Crystal  Symmetry  Case  Functional  Al–O distance (7th nearest O atom) [Å]
monoclinic HfO2  P21/c  Al on Hf's site, charge +1  PBEsol  2.74